Computed values

Ti19C16O4 in P-3m1 was studied in DFT-r2SCAN, where its ΔH_f equals -1.34 eV per atom.
Within DFT-r2SCAN, Ta2B2C in R-3m is found to have a ΔH_f of -0.69 eV per atom.
Within DFT-r2SCAN, Ru2AlSi in Fm-3m is found to have a ΔH_f of -0.75 eV per atom.
Within DFT-r2SCAN, WMoO6 in Pc is found to have a ΔH_f of -2.19 eV per atom.
Within DFT-r2SCAN, CdZn3O4 in Cmcm is found to have a ΔH_f of -1.48 eV per atom.
ZrFeAl in Imma was studied in DFT-r2SCAN, where its ΔH_f equals -0.40 eV per atom.
Within r2SCAN+U, Sr2NiNbO6 in I4/m is found to have a ΔH_f of -2.72 eV per atom.
Experimentally, MgFe2O4 (magnesioferrite, Fd-3m) has a formation enthalpy of -1427 kJ/mol (298.15 K). Within DFT-r2SCAN, inverse spinel MgFe2O4 in Imma is found to have a ΔH_f of -2.08 eV per atom.
CaSiN2 in Pca2_1 was studied in DFT-HSE06, where its ΔH_f equals -1.30 eV per atom.
Within DFT-r2SCAN, hexagonal perovskite Ba3DyRu2O9 is found to have a ΔH_f of -2.53 eV per atom.
Within r2SCAN+U, Cd2Mn3O8 in C2/m is found to have a ΔH_f of -1.76 eV per atom.
Within r2SCAN+rVV10, ZnBeI4 in Pnma is found to have a ΔH_f of -0.63 eV per atom.